Calculated properties

| crystal | system | theory | remark | intrinsic-atomic-orbital (IAO) charge of O (ground state) [e] |
|---|---|---|---|---|
| a-HfO2-coated a-SiO2 | added O atom (bonded to 1 Si at 1.60 Å and 1 Hf at 1.96 Å with an angle of 128°; 1.4 Å into the amorphous SiO2 from the interface) at interstitial O (charge -2; 1.4 Å into the amorphous SiO2 from the interface) in a stack | HSE06 | one small model of the interface; includes a wider rearrangement of the stack | -0.84 |